Computed values

Crystal & Case & Functional & Remark & Result \\
\hline
Si(001)/SiO$_2$ interface with roughness and interstitial H & 1.69×10¹⁴ per cm² & hybrid DFT (HSE06) & another sort of site lies lower; energies inside the oxide are probably several eV too high; an idealized interface; this method failed its lab check & energy relative to the main interface site (as an interstitial, in the interior of Si) 0.71 eV; energy relative to the main interface site (as an interstitial, in the interface) 0.00 eV; energy relative to the main interface site (in place of O, in the interface) -0.19 eV; energy relative to the main interface site (as an interstitial, in the interior of SiO2) 1.18 eV \\
Sn in place of Ga at the interface of Pt(110) on β-Ga2O3(100) & 1.89×10¹⁴ per cm² & hybrid DFT (HSE06) & a lone dopant may differ; an idealized interface; the same calculation in r2SCAN failed its lab check on Si and Ge & energy relative to the main interface site (in place of Ga, in the interior of β-Ga2O3) 1.81 eV; energy relative to the main interface site (in place of Ga, in the fourth atomic layer of β-Ga2O3) 1.67 eV; energy relative to the main interface site (in place of Ga, in the first atomic layer of β-Ga2O3) 0.00 eV \\
N_Si substitutional defect at the C54 TiSi$_2$(311)/Si(111) interface & 1.3×10¹⁴ per cm² & DFT (r2SCAN) & another sort of site lies lower; the contact is strongly strained; an idealized interface; this method failed its lab check & energy relative to the main interface site (as an interstitial, in the interface) -0.14 eV; energy relative to the main interface site (in place of Si, in the first atomic layer of C54-TiSi2) 0.00 eV; energy relative to the main interface site (in place of Si, in the interior of C54-TiSi2) 2.21 eV; energy relative to the main interface site (as an interstitial, in the interior of C54-TiSi2) 0.81 eV \\
NiSi$_2$(001)/Si(001) interface with Sn substituted for Si & 1.69×10¹⁴ per cm² & hybrid DFT (HSE06) & an idealized interface; the same calculation in r2SCAN failed its lab check & energy relative to the main interface site (in place of Si, in the interior of Si) 0.03 eV; energy relative to the main interface site (in place of Si, in the third atomic layer of Si) 0.00 eV; energy relative to the main interface site (in place of Si, in the interior of NiSi2) 0.72 eV \\
NiSi$_{0.5}$Ge$_{0.5}$(010) contact on Si$_{0.5}$Ge$_{0.5}$(001) with P at the Ge or Si site of the interface & 1.62×10¹⁴ per cm² & hybrid DFT (HSE06) & an idealized interface; the same calculation in r2SCAN failed its lab check & energy relative to the main interface site (in place of Ge, in the interior of Si0.5Ge0.5) 1.07 eV; energy relative to the main interface site (in place of Si, in the third atomic layer of Si0.5Ge0.5) 0.46 eV; energy relative to the main interface site (in place of Ge, in the second atomic layer of NiSi0.5Ge0.5) 0.00 eV; energy relative to the main interface site (in place of Ge, in the interior of NiSi0.5Ge0.5) 0.32 eV \\
F_i at the In$_{0.5}$Ga$_{0.5}$As/InP(001) heterointerface & 1.43×10¹⁴ per cm² & DFT (r2SCAN) & - & energy relative to the main interface site (as an interstitial, in the interior of InP) 0.18 eV; energy relative to the main interface site (as an interstitial, in the interface) 0.00 eV; energy relative to the main interface site (as an interstitial, in the interior of In0.5Ga0.5As) 0.22 eV \\
Zn substituting for Ga or In at the In$_{0.5}$Ga$_{0.5}$As/InP(001) interface & 1.43×10¹⁴ per cm² & DFT (r2SCAN) & - & energy relative to the main interface site (in place of In, in the interior of InP) 0.20 eV; energy relative to the main interface site (in place of In, in the seventh atomic layer of InP) 0.19 eV; energy relative to the main interface site (in place of In, in the third atomic layer of InP) 0.11 eV; energy relative to the main interface site (in place of In, in the first atomic layer of InP) 0.03 eV; energy relative to the main interface site (in place of In, in the second atomic layer of In0.5Ga0.5As) 0.03 eV; energy relative to the main interface site (in place of Ga, in the second atomic layer of In0.5Ga0.5As) 0.00 eV \\
Cd substituting for Ga or In at the In$_{0.25}$Ga$_{0.75}$As/GaAs(001) interface & 1.56×10¹⁴ per cm² & hybrid DFT (HSE06) & - & energy relative to the main interface site (in place of Ga, in the interior of GaAs) 0.23 eV; energy relative to the main interface site (in place of Ga, in the second atomic layer of In0.25Ga0.75As) 0.00 eV; energy relative to the main interface site (in place of Ga, in the interior of In0.25Ga0.75As) -0.06 eV \\
substitutional La on the Ni site at the NiSi(100)/Si(111) interface & 1.3×10¹⁴ per cm² & DFT (r2SCAN) & another sort of site lies lower; the contact is strongly strained; an idealized interface; this method failed its lab check & energy relative to the main interface site (in place of Si, in the interior of NiSi) 1.96 eV \\
Se in place of Ge or Si at the interface of Si0.5Ge0.5 on Si(110) & 1.19×10¹⁴ per cm² & DFT (r2SCAN) & the alloy is an ordered stand-in & energy relative to the main interface site (in place of Si, in the interior of Si) 0.03 eV; energy relative to the main interface site (in place of Si, in the fifth atomic layer of Si) 0.04 eV; energy relative to the main interface site (in place of Si, in the third atomic layer of Si) 0.04 eV; energy relative to the main interface site (in place of Si, in the second atomic layer of Si) 0.03 eV; energy relative to the main interface site (in place of Si, in the first atomic layer of Si) 0.09 eV; energy relative to the main interface site (in place of Ge, in the first atomic layer of Si0.5Ge0.5) 0.00 eV \\
interfacial P_Si in the C49-TiSi$_2$(131)/Si(111) contact & 1.3×10¹⁴ per cm² & hybrid DFT (HSE06) & an idealized interface; the same calculation in r2SCAN failed its lab check & energy relative to the main interface site (in place of Si, in the interior of Si) 1.30 eV; energy relative to the main interface site (in place of Si, in the third atomic layer of Si) 0.57 eV; energy relative to the main interface site (in place of Si, in the first atomic layer of Si) 0.00 eV; energy relative to the main interface site (in place of Si, in the interior of C49-TiSi2) 0.97 eV \\
nitrogen substituting for oxygen at the Au(001)/β-Ga$_2$O$_3$(100) interface & 2.83×10¹⁴ per cm² & DFT (r2SCAN) & an idealized interface; this method failed its lab check on Si and Ge & energy relative to the main interface site (in place of O, in the interior of β-Ga2O3) 1.47 eV; energy relative to the main interface site (in place of O, in the sixth atomic layer of β-Ga2O3) 1.59 eV; energy relative to the main interface site (in place of O, in the fifth atomic layer of β-Ga2O3) 1.29 eV; energy relative to the main interface site (in place of O, in the first atomic layer of β-Ga2O3) 0.00 eV \\
Si/Si$_{0.75}$Ge$_{0.25}$(001) heterostructure with Al replacing an interfacial Ge or Si atom & 1.66×10¹⁴ per cm² & hybrid DFT (HSE06) & the alloy is an ordered stand-in & energy relative to the main interface site (in place of Si, in the interior of Si0.75Ge0.25) 0.00 eV; energy relative to the main interface site (in place of Si, in the third atomic layer of Si0.75Ge0.25) 0.00 eV; energy relative to the main interface site (in place of Si, in the second atomic layer of Si0.75Ge0.25) 0.01 eV; energy relative to the main interface site (in place of Si, in the interior of Si) 0.18 eV \\
Sb in place of Ge or Si at the interface of Si0.75Ge0.25 on Si(001) & 1.69×10¹⁴ per cm² & hybrid DFT (HSE06) & the alloy is an ordered stand-in & energy relative to the main interface site (in place of Si, in the interior of Si) 0.03 eV; energy relative to the main interface site (in place of Si, in the second atomic layer of Si) 0.01 eV; energy relative to the main interface site (in place of Ge, in the second atomic layer of Si0.75Ge0.25) 0.00 eV; energy relative to the main interface site (in place of Ge, in the interior of Si0.75Ge0.25) -0.01 eV \\
Ge/Si(110) heterojunction with Sn on an interfacial Ge or Si site & 1.59×10¹⁴ per cm² & DFT (r2SCAN) & - & energy relative to the main interface site (in place of Ge, in the second atomic layer of Ge) 0.01 eV; energy relative to the main interface site (in place of Ge, in the interior of Ge) 0.02 eV \\
Cu as an interstitial at the interface of AlAs on GaAs(001) & 1.56×10¹⁴ per cm² & DFT (r2SCAN) & - & energy relative to the main interface site (as an interstitial, in the interior of GaAs) 0.16 eV; energy relative to the main interface site (as an interstitial, in the interface) 0.00 eV; energy relative to the main interface site (as an interstitial, in the interior of AlAs) 0.00 eV \\
Mo(110) contact on 4H-SiC(0001) with Si replaced by P at the interface & 1.22×10¹⁴ per cm² & hybrid DFT (HSE06) & a lone dopant may differ; an idealized interface; the same calculation in r2SCAN failed its lab check on Si and Ge & energy relative to the main interface site (in place of Si, in the interior of 4H-SiC) 1.93 eV; energy relative to the main interface site (in place of Si, in the third atomic layer of 4H-SiC) 0.70 eV; energy relative to the main interface site (in place of Si, in the first atomic layer of 4H-SiC) 0.00 eV \\
Bi in place of Si at the interface of NiSi2(001) on Si(001) & 1.69×10¹⁴ per cm² & DFT (r2SCAN) & an idealized interface; this method failed its lab check & energy relative to the main interface site (in place of Si, in the interior of Si) 0.14 eV; energy relative to the main interface site (in place of Si, in the seventh atomic layer of Si) 0.10 eV; energy relative to the main interface site (in place of Si, in the third atomic layer of Si) 0.00 eV; energy relative to the main interface site (in place of Si, in the second atomic layer of Si) 0.19 eV; energy relative to the main interface site (in place of Si, in the first atomic layer of Si) 0.53 eV; energy relative to the main interface site (in place of Si, in the second atomic layer of NiSi2) 0.31 eV \\
S in place of Si at the interface of PtSi(001) on Si(001) & 0.84×10¹⁴ per cm² & DFT (r2SCAN) & another sort of site lies lower; an idealized interface; this method failed its lab check & energy relative to the main interface site (in place of Si, in the interior of PtSi) 2.56 eV; energy relative to the main interface site (in place of Pt, in the interior of PtSi) 2.47 eV \\
Cd substituting for Al or Ga at the Al$_{0.25}$Ga$_{0.75}$As/GaAs(001) interface & 1.56×10¹⁴ per cm² & DFT (r2SCAN) & - & energy relative to the main interface site (in place of Ga, in the interior of Al0.25Ga0.75As) 0.02 eV; energy relative to the main interface site (in place of Al, in the interior of Al0.25Ga0.75As) 0.04 eV \\
Zr_Ni at the A-type NiSi$_2$(111)/Si(111) interface & 1.95×10¹⁴ per cm² & DFT (r2SCAN) & another sort of site lies lower; an idealized interface; this method failed its lab check & energy relative to the main interface site (in place of Ni, in the interior of NiSi2) 0.98 eV \\
Ga in place of Si at the interface of TiSi(001) on Si(111) & 1.95×10¹⁴ per cm² & DFT (r2SCAN) & the contact is strongly strained; an idealized interface; this method failed its lab check & energy relative to the main interface site (in place of Si, in the interior of Si) 0.86 eV; energy relative to the main interface site (in place of Si, in the sixth atomic layer of Si) 0.77 eV; energy relative to the main interface site (in place of Si, in the third atomic layer of Si) 0.44 eV; energy relative to the main interface site (in place of Si, in the second atomic layer of Si) 0.00 eV; energy relative to the main interface site (in place of Si, in the first atomic layer of Si) 0.20 eV; energy relative to the main interface site (in place of Si, in the second atomic layer of TiSi) 0.26 eV \\
Si substituting for Ga or In at the In$_{0.5}$Ga$_{0.5}$As/InP(001) interface & 1.43×10¹⁴ per cm² & DFT (r2SCAN) & another sort of site lies lower & energy relative to the main interface site (in place of In, in the third atomic layer of InP) 0.05 eV; energy relative to the main interface site (in place of In, in the first atomic layer of InP) 0.00 eV; energy relative to the main interface site (in place of Ga, in the second atomic layer of In0.5Ga0.5As) 0.11 eV; energy relative to the main interface site (in place of Ga, in the interior of In0.5Ga0.5As) 0.08 eV; energy relative to the main interface site (in place of In, in the interior of In0.5Ga0.5As) -0.03 eV \\
Cl as an interstitial at the interface of Si0.5Ge0.5 on Si(111) & 1.95×10¹⁴ per cm² & hybrid DFT (HSE06) & the alloy is an ordered stand-in & energy relative to the main interface site (as an interstitial, in the interior of Si) 0.23 eV; energy relative to the main interface site (as an interstitial, in the interface) 0.00 eV; energy relative to the main interface site (as an interstitial, in the interior of Si0.5Ge0.5) -0.03 eV \\
SiO$_2$/Si(110) graded interface with Te substituted for Si & 1.59×10¹⁴ per cm² & DFT (r2SCAN) & another sort of site lies lower; energies inside the oxide are probably several eV too high; a lone dopant may differ; an idealized interface; this method failed its lab check & energy relative to the main interface site (in place of Si, in the interior of Si) 0.99 eV; energy relative to the main interface site (in place of Si, in the fifth atomic layer of Si) 1.02 eV; energy relative to the main interface site (in place of Si, in the first atomic layer of Si) 0.00 eV; energy relative to the main interface site (in place of Si, in the second atomic layer of Si) 0.61 eV; energy relative to the main interface site (in place of Si, in the interface) 0.23 eV; energy relative to the main interface site (in place of O, in the interface) -1.59 eV \\
C49-TiSi$_2$(021)/Si(110):F_i (interface site) & 1.19×10¹⁴ per cm² & DFT (r2SCAN) & another sort of site lies lower; the contact is strongly strained; an idealized interface; this method failed its lab check & energy relative to the main interface site (as an interstitial, in the interior of Si) 2.42 eV; energy relative to the main interface site (as an interstitial, in the interface) 0.00 eV; energy relative to the main interface site (in place of Si, in the interior of C49-TiSi2) 2.65 eV; energy relative to the main interface site (as an interstitial, in the interior of C49-TiSi2) 3.69 eV \\
P in place of As at the interface of AlAs on GaAs(001) & 1.56×10¹⁴ per cm² & hybrid DFT (HSE06) & - & energy relative to the main interface site (in place of As, in the interior of GaAs) 0.11 eV; energy relative to the main interface site (in place of As, in the first atomic layer of GaAs) 0.05 eV; energy relative to the main interface site (in place of As, in the second atomic layer of AlAs) 0.00 eV; energy relative to the main interface site (in place of As, in the interior of AlAs) 0.00 eV \\
NiSi$_{0.5}$Ge$_{0.5}$(010) contact on Si$_{0.5}$Ge$_{0.5}$(001) with Al at the Ge or Si site of the interface & 1.62×10¹⁴ per cm² & hybrid DFT (HSE06) & an idealized interface; the same calculation in r2SCAN failed its lab check & energy relative to the main interface site (in place of Si, in the interior of Si0.5Ge0.5) 1.54 eV; energy relative to the main interface site (in place of Ge, in the third atomic layer of Si0.5Ge0.5) 1.22 eV; energy relative to the main interface site (in place of Ge, in the third atomic layer of NiSi0.5Ge0.5) 0.00 eV; energy relative to the main interface site (in place of Ge, in the interior of NiSi0.5Ge0.5) 0.00 eV \\
interstitial O at the PtSi(001)/Si(001) interface & 0.84×10¹⁴ per cm² & DFT (r2SCAN) & another sort of site lies lower; an idealized interface; this method failed its lab check & energy relative to the main interface site (as an interstitial, in the interior of Si) 1.22 eV; energy relative to the main interface site (as an interstitial, in the interface) 0.00 eV; energy relative to the main interface site (as an interstitial, in the interior of PtSi) 2.79 eV; energy relative to the main interface site (in place of Pt, in the interior of PtSi) 1.70 eV \\
bismuth replacing silicon at the interface between ScSi(010) and Si(001) & 1.69×10¹⁴ per cm² & DFT (r2SCAN) & a lone dopant may differ; an idealized interface; this method failed its lab check & energy relative to the main interface site (in place of Si, in the interior of Si) 1.05 eV; energy relative to the main interface site (in place of Si, in the seventh atomic layer of Si) 1.06 eV; energy relative to the main interface site (in place of Si, in the third atomic layer of Si) 1.11 eV; energy relative to the main interface site (in place of Si, in the first atomic layer of Si) 0.00 eV; energy relative to the main interface site (in place of Si, in the third atomic layer of ScSi) 0.72 eV; energy relative to the main interface site (in place of Si, in the interior of ScSi) 0.66 eV \\
O_i at the Ge/Si$_{0.25}$Ge$_{0.75}$(001) heterointerface & 1.59×10¹⁴ per cm² & DFT (r2SCAN) & the alloy is an ordered stand-in & energy relative to the main interface site (as an interstitial, in the interior of Si0.25Ge0.75) -0.02 eV; energy relative to the main interface site (as an interstitial, in the interface) 0.00 eV; energy relative to the main interface site (as an interstitial, in the interior of Ge) 1.79 eV \\
S segregated at the SiO$_2$/Si(111) interface on the Si site, abrupt interface model & 1.95×10¹⁴ per cm² & hybrid DFT (HSE06) & another sort of site lies lower; energies inside the oxide are probably several eV too high; a lone dopant may differ; an idealized interface; this method failed its lab check & energy relative to the main interface site (in place of Si, in the interior of Si) 0.62 eV; energy relative to the main interface site (in place of Si, in the second atomic layer of Si) 0.00 eV; energy relative to the main interface site (in place of O, in the interface) -1.69 eV; energy relative to the main interface site (in place of Si, in the interior of SiO2) 8.10 eV \\